DFT results

Compound & Space group & Theory & Offset of the lowest direct gap above the band gap calculated with DD-RSH-CAM [eV] \\
\hline
MgThN$_2$ & Imma, orthorhombic & DD-RSH-CAM with spin-orbit coupling & 0.08 \\
Ba2LuHfHO5 & Cmcm & DD-RSH-CAM with spin-orbit coupling & 0.00 \\
Cs$_2$CaCdCl$_6$ & Fm$\bar{3}$m, cubic & DD-RSH-CAM with spin-orbit coupling & 0.00 \\
Tl$_2$CuAsO$_4$ & P2$_1$, monoclinic & DD-RSH-CAM with spin-orbit coupling & 0.40 \\
SrSc$_2$Hf$_4$S$_{12}$ & P$\bar{3}$1m, trigonal & DD-RSH-CAM with spin-orbit coupling & 0.64 \\
HgZn6O7 & C2 & DD-RSH-CAM with spin-orbit coupling & 0.06 \\
Be$_2$TaN$_3$ & Cmc2$_1$, orthorhombic & DD-RSH-CAM with spin-orbit coupling & 0.26 \\
PdSiSe & Pca2$_1$, orthorhombic & DD-RSH-CAM with spin-orbit coupling & 0.49 \\
Al2(CO3)3 & P63/m & DD-RSH-CAM & 0.00 \\
ilmenite-type MgSnO3 & R-3 & DD-RSH-CAM with spin-orbit coupling & 0.22 \\
SnS$_2$ & Fd$\bar{3}$m, cubic & DD-RSH-CAM with spin-orbit coupling & 0.14 \\
Al$_2$Si$_2$O$_7$ & C2/m, monoclinic & DD-RSH-CAM & 0.00 \\
Hg2SbF6 & P-1 & DD-RSH-CAM with spin-orbit coupling & 0.22 \\
CsCuPd3Se4 & P3m1 & DD-RSH-CAM with spin-orbit coupling & 0.00 \\
GeSeS & P2$_1$/c, monoclinic & DD-RSH-CAM with spin-orbit coupling & 0.31 \\
Li$_2$Tl$_2$GeS$_4$ & C222, orthorhombic & DD-RSH-CAM with spin-orbit coupling & 0.11 \\